## α-cristobalite SiO2(101) with a single-silanol density of 4.9 nm⁻², reaction O-AlH2(NEtMe2)* + H2O → O-AlH(OH)(NEtMe2)* + H2 (co-reactant's ligand exchange; following O-H* + AlH3(NEtMe2) → O-AlH2(NEtMe2)* + H2; the grafted Al is bonded to one O of the surface), simulation box cross-sectional area: 1.63 nm2
r²SCAN+rVV10 results
remark: not checked against measurements
adsorption energy before reaction (negative if bound): -0.76 eV
reaction energy (from the separated reactants to the separated products): -1.64 eV
reaction energy (from the separated reactants to the adsorbed products, before desorption): -1.71 eV
desorption energy of the gaseous product: 0.07 eV